Calculated properties

amorphous In-Ga-Zn oxide (In:Ga:Zn = 2:1:2), O atom (bonded to 2 In, 1 Ga and 1 Zn; 2.90 Å from the defect) (the lower in coupling of 2 such) at an O vacancy holding one H (charge +1; as H on metal; the missing O was bonded to 2 In and 2 Zn; nearest metals Zn at 1.8 Å, Zn at 1.9 Å, In at 2.2 Å, In at 2.6 Å and Ga at 3.4 Å) by DFT-r2SCAN (remark: such values missed their lab check; a learned potential made the glass; the sign means little, as η is near 1) → C_Q (e²qQ/h) of ¹⁷O -3.05 MHz, electric field gradient asymmetry parameter 0.91
YB2C2 (P4/mbm), r2SCAN structure by DFT-PBEsol → ρ₀λ product along a (constant mean free path approximation) 15.2 ×10⁻¹⁶ Ω m², c-axis ρ₀λ figure of merit in the constant-mean-free-path approximation 13.6 ×10⁻¹⁶ Ω m², resistivity-mean free path product ρλ in the constant-λ approximation (from the orientationally averaged conductivity) 14.7 ×10⁻¹⁶ Ω m²
bare W(110), reaction SiH3(NSi2H6) → Si3NH7* + H* + H* (in which further bonds part too), 1.13 nm² cell by rev-vdW-DF2//r²SCAN+rVV10 (remark: not checked against measurements; other bonds change too; the path is probably at a poor site) → reaction energy from the separated reactants to the adsorbed products -4.85 eV
the gas-phase reaction Al(iPr-amd)I2 → Al(CH3)I2 + CH3CH(CH3)NCNCH(CH3)CH3, iPr-amd: N,N'-diisopropylacetamidinate by optB88-vdW//PBE0-D3(BJ) (remark: not checked against measurements) → ΔHr(T = 298 K) 263.1 kJ mol⁻¹
gaseous CuCl(PF3)⁺, doublet, cation of: chloro(trifluorophosphine)copper by ωB97X-D3(BJ) → r(Cu-Cl) 2.081 angstrom, r(Cu-P) 2.278 angstrom, bond angle ∠(Cl–Cu–P) 154 degrees
wurtzite AlN with Ca on 16.7% of the cation sites and Hf on 16.7% of the cation sites, (0001) film at 0% biaxial strain, one quasi-random Al32Ca8Hf8N48 cell by HSE06 on r²SCAN+rVV10 geometries (remark: this method missed its lab check) → computed electronic band gap (counting any defect levels) 2.94 eV
reaction in water of the OH⁻ anion with the silicon nitride model compound Si(NH2)(OH)2-NH2 to break the Si–N bond, 3 added explicit waters, c(etchant) = 1 mol/L, along the associative path by ωB97M-V/SMD//B3LYP-D4 (remark: this method missed its lab check) → electronic energy of the exit-channel complex relative to the separated-reactant asymptote -118.3 kJ mol⁻¹
a-SiO2 with an OH site density of 4.1 sites/nm², trichloro(cyclopentadienyl)hafnium adsorbed on a full inhibitor layer of (dimethylamino)trimethylsilane (bound by SiMe3(NMe2) + H* → SiC3H9* + C2H7N; 2.8 per nm²), less one molecule per cell,, 1.45 nm² periodic slab model by HSE06-D3(BJ)//r²SCAN+rVV10 (remark: not checked against measurements; one patch of a glass that a learned potential made; the slab has a lower form) → molecular adsorption energy (negative if bound) -0.87 eV
gaseous Ir(acac)(cod), acac: acetylacetonate, cod: 1,5-cyclooctadiene by ωB97X-D3(BJ) → dipole moment μ 1.87 D
gallium-doped Si3Ge (P-4m2) containing 7.5×10²⁰ cm⁻³ of substitutional Ga_Si (2.08% of that sublattice), ordered alloy, periodic array of neutral dopants, site beside 2 Si and 2 Ge, at the undoped r2SCAN lattice, site symmetry mm2, no spin-orbit coupling by DFT-r2SCAN (remark: not checked against measurements; another form is close in energy, and other methods may prefer it) → hole Fermi energy (Ev − EF) with the acceptors replaced by host atoms and their holes compensated by jellium 0.284 eV
Ge(100) (2×1) reconstructed surface with every dimer atom capped by one H, SnCl4 adsorbed, 1.28 nm² periodic slab model by transition-state theory on optB88-vdW//r²SCAN+rVV10 (remark: not checked against measurements) → Arrhenius parameter Ea of molecular desorption at 250 °C 0.42 eV, log10 of the first-order rate constant for molecular desorption in s⁻¹ at 150 °C 11.0, log10 of the first-order rate constant for molecular desorption in s⁻¹ at 250 °C 11.9, log10 of the first-order rate constant for molecular desorption in s⁻¹ at 350 °C 12.6, log10 of the first-order rate constant for molecular desorption in s⁻¹ at 450 °C 13.0
gas-phase dissociative ionization e⁻ + Te(vinyl)Cl → TeCl + C2H3⁺ + 2 e⁻ by PBE0-D3(BJ)//ωB97X-D3(BJ) (remark: not checked against measurements) → minimum energy thermochemically required for the reaction at 0 K 11.30 eV
gaseous Cu(acac)(CO), name: (acetylacetonato)(carbonyl)copper by PBE0-D3(BJ)//ωB97X-D3(BJ) (remark: not checked against measurements) → ionisation energy (vertical) 8.26 eV, adiabatic IP 7.91 eV
ordered Ga0.125Al0.875N (Cm), point defect As_{Al}, ordered alloy, Wyckoff position 2a, coordinated by 4 N at an average distance of 1.90 Å by DFT-HSE06 → shortest As–N separation, defect charge +2 1.81 angstrom, magnitude of the As displacement from its lattice site for defect charge +2 0.00 angstrom, shortest As–N separation, defect charge 0 1.91 angstrom, magnitude of the As displacement from its lattice site for defect charge 0 0.03 angstrom, shortest As–N separation, defect charge -2 1.99 angstrom, magnitude of the As displacement from its lattice site for defect charge -2 0.52 angstrom
neutral Cl atom interacting with a neutral V atom in vacuum, lowest electronic state found, relative to the separated-atom limit by scalar-relativistic CCSD(T) (remark: not checked against measurements; less sure, as one determinant describes the pair poorly) → interaction potential at an internuclear distance of 0.5 Å 832.7 eV, interaction potential at an internuclear distance of 1.5 Å 5.453 eV, interaction potential at an internuclear distance of 1.6 Å 1.976 eV, interaction potential at an internuclear distance of 1.8 Å -2.011 eV, interaction potential at an internuclear distance of 2 Å -3.643 eV
IrH⁺ + F + 2e⁻ channel in electron ionization of gaseous IrHF by r²SCAN-D4//ωB97X-D3(BJ) (remark: not checked against measurements; a ground state's spin is unsure) → minimum energy thermochemically required for the reaction at 0 K 12.90 eV